| crystal | space group | case | theory | density of states within about 0.4 eV of the Fermi level [states/eV per atom] |
|---|---|---|---|---|
| Ag3Li3Ga2 | P-6m2 | Ag-site Cd, substituted fraction x = 1/9 | GGA-PBEsol | 0.340 |
| NiAs-type ScTe | P6_3/mmc | Te-site S, doped with 25% sulfur and biaxially strained by +1% in the (0001) plane | r²SCAN | 0.683 |
| VN | P6_3/mmc | - | r²SCAN | 0.416 |
| WC-type ZrTe | - | Zr-site Ti, x_Ti = 12.5% | GGA-PBEsol | 0.341 |